Within DFT (r2SCAN), cobalt on the gallium sublattice at a threading edge dislocation with b = 1/3⟨11-20⟩ in GaN (gallium mononitride) (P6₃mc, hexagonal) (Burgers vector 1/3⟨11-20⟩, line along [0001], glide plane (1-100), core structure: 8 ring, one defect per 10.4 Å of line) (remark: not checked against measurements) is found to have a Fermi level above the bulk VBM at which the defect at the core changes between charge states 0 and -1 of 1.46 eV, a (+1/0) transition level above the bulk valence band maximum for the defect in bulk material of 0.14 eV and a (0/-1) transition level above the bulk valence band maximum for the defect in bulk material of 1.27 eV.

gaseous SeH(CF3) (name: hydrido(trifluoromethyl)selenium) was studied in binary-encounter-Bethe (BEB) theory on G0W0 levels//ωB97X-D3(BJ) (remark: not checked against measurements), where its total cross section for ionization by electron impact at 100 eV equals 8.98 Å², its total cross section for ionization by electron impact at 200 eV equals 7.71 Å², its total cross section for ionization by electron impact at 500 eV equals 4.86 Å² and its total cross section for ionization by electron impact at 1000 eV equals 3.04 Å².